Fe2Pd3Ni3 (space group #47), neutral antisite Pd on the Fe sublattice, 32-atom cell by PBEsol => DOS within ~0.4 eV of EF 0.912 states/eV per atom, near-EF spin polarization -52.56 %, total spin magnetic moment of the cell 33.5 μ_B, largest atomic spin magnetic moment 3.115 μ_B
CdHg4Se2Te3 (space group I-4m2), (100) surface, 9.0 Å film by HSE06 => electron affinity (EA) 4.32 eV
PdPtGe(100) surface (space group #119), 4.0 Å film by PBEsol+DMFT => long-time d-shell moment in the paramagnet (maximum over sites) 0.021 μ_B, highest instantaneous on-site magnetic moment of the d electrons 0.698 μ_B, QP mass enhancement 1.011
MoRuCoSi3 (space group #160), Mn-on-Mo substitution (4-fold site), 1 in 6 by HSE06 => DOS within ~0.4 eV of EF 0.237 states/eV per atom
Cd4SnS4Se (space group R3m), neutral Cd-on-S antisite (site 1 of 4), 30-atom cell, from the pure elements by TM (remark: doubtful: it includes the strain energy of another functional's geometry) => E_form 3.26 eV
CaLaAgSi3 (space group Fmmm) by optB88-vdW => DOS within ~0.4 eV of EF 0.353 states/eV per atom
Nb3Ir (space group Pm-3n), Li substituting for Nb, 1 in 24 by HSE06 => DOS within ~0.4 eV of EF 0.452 states/eV per atom
Hf2Mo2C3 (space group P-1), neutral Hf interstitial, 35-atom cell by PBEsol => DOS within ~0.4 eV of EF 0.387 states/eV per atom
Ti3Sn (space group #221) by BEEF-vdW => DOS within ~0.4 eV of EF 1.542 states/eV per atom
KFeCr2O8 (space group #12) by PBEsol+DMFT (remark: not the ground state) => long-time d-shell moment in the paramagnet (maximum over sites) 4.539 μ_B, highest instantaneous on-site magnetic moment of the d electrons 4.590 μ_B
In6PSb5 (space group C2/m), (100) surface, 12.9 Å film by PBEsol => specific surface energy 0.48 J m-2
Ca2LaTaO6 (space group #7) by RS-DDH => computed largest energy gap near the Fermi level 6.467 eV, computed energy separation between the highest filled and lowest empty states 6.467 eV
MgCd7SSe7 (space group #156), Al-on-Cd substitution (site 6 of 7), 1 in 21 by PBEsol => computed energy separation between the highest filled and lowest empty states 0.000 eV
K4HgP2(11-20) surface (space group #166), 14.0 Å film by PBEsol => electron affinity (EA) 2.24 eV
V3S4 (space group P63/m) by PBEsol => DOS within ~0.4 eV of EF 0.567 states/eV per atom
Hf2Ti2S5Se3 (space group #6), neutral S monovacancy (site 2 of 5), 24-atom cell, from the pure elements by HSE06+D3(BJ) (remark: doubtful: it includes the strain energy of another functional's geometry) => E_form 3.77 eV
NpAu2Ge2 (space group #69) by PBEsol (remark: not the ground state) => net spin moment 0.81 μB per atom
Fe2Co2PtNi7 (space group P4/mmm), Pb substituting for Pt, 1 in 4 by PBEsol => substitution energy 0.91 eV
AuSbOS (space group #4) by PBEsol (remark: doubtful: it relaxed to a cell whose proportions differ from the given one's by over 8%) => computed largest energy gap near the Fermi level 1.190 eV, computed energy separation between the highest filled and lowest empty states 1.190 eV
MnCO3 (space group P2/c) by r2SCAN (remark: not the ground state) => largest atomic spin magnetic moment 4.419 μ_B; vs measured: MnCO3 (calcite, R-3c): ordered moment 5 μB (for Mn)
W5RuIr4 (space group P4/mmm), (110) surface, 7.8 Å film by PBEsol => DOS within ~0.2 eV of EF 0.993 states/eV per atom
FrRb2Ag3As2 (space group R-3m), neutral Rb vacancy, 32-atom cell, from the pure elements by PBEsol => E_form 1.91 eV
Sc4CP2 (space group Pbam), (010) surface, 5.2 Å film by HSE06 => DOS within ~0.2 eV of EF 0.773 states/eV per atom
CrNbCN (space group #160) by r2SCAN => DOS within ~0.2 eV of EF 0.184 states/eV per atom, mean Fermi velocity ⟨vF⟩ 5.675 10⁵ m/s, near-EF spin polarization -87.19 %, GH 168.7 GPa, modulus of elasticity (Hill average) 419.0 GPa, elastic stiffness coefficient c11 545.9 GPa